DFT results

According to PBE+D3(BJ), SnZn2GeS6 [R3] (remark: doubtful: the cell and its end members may not have kept one structure) has an energy of mixing from ZnSnS3 and ZnGeS3 in the R3c structure of 5.218 meV/atom.